Simulation summary

formula; functional; remark; result
cubic Pt(110)/cubic ZnAl₂O₄(110) stack; r2SCAN+rVV10 with HSE06 band edges; this method failed a lab check: a barrier's change between two metals on one substrate; "electron barrier 3.01 eV; hole barrier 3.03 eV"
tetragonal Sr₃SiO₅(100)/cubic Tl₂PtCl₆(100); r2SCAN+rVV10; -; "work of separation 0.868 J/m²; shortest distance across 2.27 Å; interface dipole -2.90 eV"
AlOCl/PtSe₂ heterobilayer; r2SCAN+rVV10 with HSE06 band edges; -; electron barrier from the lower sheet into the upper 2.71 eV
rhombohedral RbHoS₂(101̄4)/cubic Ge(110); r2SCAN+rVV10; -; "work of separation 0.617 J/m²; shortest distance across 2.43 Å; interface dipole -1.80 eV"
AlAs–AlGaAs (Al content 50%) heterointerface grown on GaAs(001); HSE06 + spin-orbit coupling; -; "electron barrier from the first layer into the second 0.281 eV; hole barrier from the first layer into the second -0.297 eV; calculated first layer's gap 1.97 eV; calculated second layer's gap 1.96 eV"
tetragonal TaRu(110)/tetragonal GeO₂(101); r2SCAN+rVV10; -; shortest distance across 2.07 Å
cubic Ta(110)/orthorhombic Sb₂Se₃(100); r2SCAN+rVV10; this method failed a lab check: work of separation; work of separation 2.57 J/m²
tetragonal Pt₂Si(100)/monoclinic Ba₂ZnO₃(001) stack; r2SCAN+rVV10 with HSE06 band edges; this method failed a lab check: a barrier's change between two metals on one substrate; "electron barrier 2.01 eV; hole barrier 2.45 eV"
cubic InTe(100)/orthorhombic Pd₇Se₄(010); r2SCAN+rVV10; -; shortest distance across 2.55 Å
monolayer PdSe₂/Pb(100); r2SCAN+rVV10 with HSE06 band edges; this method failed a lab check: a barrier's change between two contacts, against spectra; "electron barrier 0.711 eV; hole barrier 1.53 eV"
tetragonal Y₂Ge₂O₇(100)/cubic BeS(111)A, fit 3; r2SCAN+rVV10; -; "work of separation 1.79 J/m²; shortest distance across 1.50 Å; interface dipole -0.355 eV"
cubic NiSi₂(111)/monoclinic NdNbO₄(221̄); r2SCAN+rVV10; -; "shortest distance across 1.68 Å; interface dipole 1.15 eV"
hexagonal Ti(101̄0)/rhombohedral InBO₃(101̄4); r2SCAN+rVV10; this method failed a lab check: work of separation; work of separation 3.45 J/m²
tetragonal Nb₃B₂(110)/cubic Mo(110); r2SCAN+rVV10; -; "work of separation 6.79 J/m²; shortest distance across 2.27 Å; contact potential 0.332 eV"
trigonal MgAl₂C₂(0001)/orthorhombic LaBO₃(011); r2SCAN+rVV10; -; "work of separation 0.896 J/m²; shortest distance across 1.90 Å; interface dipole 3.19 eV"
cubic PdSb₂(111)/hexagonal Ru(0001); r2SCAN+rVV10; -; "work of separation 2.89 J/m²; shortest distance across 2.68 Å; contact potential -0.566 eV"